Computed values

* SmNbO4 (C2/c): r²SCAN formation energy -3.44 eV per atom
* Ca5Bi3Ti3Ta5O28 (P1): r²SCAN with the gap of HSE06, with independent particles film extinction coefficient at 365 nm 0.03, Re(ñ) of the film at 365 nm 2.59
* BaGe (Cmcm): r²SCAN incompressibility 32 GPa
* Ti3SnO7 (P21/m): HSE formation energy -2.81 eV per atom
* RbVTeO6 (Ima2): r²SCAN+U mass density 4.73 g/cm³, E_compound − E_competing phases -21 meV/atom
* InAs2Se6 (C2/c): r²SCAN+rVV10 volume per atom 30.6 Å³/atom
* TlBa2Cd2V3O12 (I41/acd), temperature: 300: Boltzmann equation in r²SCAN direction-averaged lattice contribution to the thermal conductivity at room temperature from Boltzmann transport theory at the r2SCAN level 1.33 W/(m K), lowest directional κ_L at room temperature (r2SCAN, phonon BTE) 1.29 W/(m K), max/min LTC anisotropy at room temperature (DFT-r2SCAN + BTE) 1.05, r2SCAN average phonon linewidth-to-frequency ratio at room temperature 3.3 %, proportion of κ_L due to wave-like phonon tunnelling at room temperature (Boltzmann equation, r2SCAN) 36.89 %
* Pd3Au2Cd (P-3m1): r²SCAN mass density 13.90 g/cm³, E_compound − E_competing phases 5 meV/atom, cohesive energy 3.64 eV per atom, DOS(E_F) 0.20 per eV per atom
* La4InAl3N8 (P3121): HSE ε_inf 6.00, frequency of the softest optical mode at the Brillouin-zone center 65 1/cm, highest zone-centre vibrational frequency including the LO shift 816 1/cm
* CuTe3 (Im-3m), (110) surface: r²SCAN+rVV10 (remark: perhaps lowered by a distortion) surface energy σ 0.32 J/m²
* alpha-Li2O: r²SCAN, averaged at 300 K, over all directions ⟨m_h*⟩ 2.19 m_0
* Ti2O2N (C2/m): GGA-PBEsol formation energy -2.61 eV per atom
* Ta4WGa3C (P6322): r²SCAN net magnetic moment μ 0.00 μB per atom
* AgO2 (P42/mnm), (301) face: r²SCAN surface energy σ 0.26 J/m²
* Ca8Mg2NiPt (P-4m2): r²SCAN incompressibility 31 GPa
* HfTiO4 (I41md): PBE0 theoretical bandgap 4.79 eV; vs experimental value: HfTiO4 (orthorhombic, Pbcn): optical gap = 3.42 eV (nanostructure, nanocrystalline sputtered film, allowed indirect transition, optical transmission)
* Ca3CoN3 (P63/m): Boltzmann equation in r²SCAN proportion of κ_L due to wave-like phonon tunnelling at room temperature (Boltzmann equation, r2SCAN) 2.68 %, mean relative phonon linewidth at room temperature (BTE, r2SCAN) 1.21 %
* SiO(SeO3) (P21/c): derived from HSE06, and from the Bethe-Salpeter equation (on r²SCAN's bands, from G0W0's gap), with any spin-orbit correction E_opt (lowest bright exciton, with any SOC correction) 4.88 eV
* ScIrAl (Cmcm), (130) face: r²SCAN surface energy σ 1.56 J/m²
* MgBeSi2C3 (P63/mmc), (0001) surface: r²SCAN surface energy σ 1.99 J/m²
* Na2BaCaTa4O12 (Immm): GGA-PBEsol net magnetic moment μ 0.00 μB per atom
* KNaSn2Cl6 (R3): r²SCAN+rVV10 formation energy -1.59 eV per atom
* BaCo(SO4)2 (R-3): r²SCAN+U (remark: the magnetic order is undecided) net magnetic moment μ 0.25 μB per atom
* CaNb2O6 (P-31m): r²SCAN formation energy -3.09 eV per atom; vs experimental value: CaNb2O6 (Pbcn): formation enthalpy = -2675.2 kJ/mol (298 K)
* Be2AlF7 (P312), (11-20) face: r²SCAN surface energy σ 0.72 J/m²
* Ba4CdSb3O12 (Im-3m), (100) face: GGA-PBEsol surface energy σ 0.84 J/m²
* CaMg2P2 (Pnma): r²SCAN mass density 2.25 g/cm³, E_compound − E_competing phases 152 meV/atom, cohesive energy 3.46 eV per atom
* SnGeS2 (P21/m), wavelength: 670, thickness: 2500, diameter: 30, bias: 5, gap: HSE06, bands: semilocal: HSE06, with r²SCAN's spin-orbit correction theoretical photodiode band gap 1.13 eV
* HfSi (Cmcm): r²SCAN modulus of rigidity 102 GPa, E 254 GPa
* Ag2AuGe2Si3P6 (I-42m), temperature: 300: r²SCAN phonon thermal conductivity κ_ph in the direction where it is highest, from the Boltzmann equation with r2SCAN at room temperature 0.75 W/(m K), r2SCAN-BTE orientationally averaged lattice thermal conductivity at room temperature in the isotopically pure limit 0.75 W/(m K), Γ_4ph/Γ_total of heat-carrying phonons at room temperature (r2SCAN, BTE) 22.6 %, phonon MFP at 50% of cumulative κ_L at room temperature from the Boltzmann transport equation with r2SCAN 6.8 nm, lattice thermal conductivity along the a axis at room temperature from the Boltzmann transport equation with r2SCAN 0.74 W/(m K), κ_L along b at room temperature (r2SCAN, phonon BTE) 0.74 W/(m K)
* Ta3Cu (Pm-3n): r²SCAN net magnetic moment μ 0.14 μB per atom
* Mg5Al7O16 (P2/m): r²SCAN, with independent particles film extinction coefficient at 193 nm 0.08, Re(ñ) of the film at 193 nm 1.93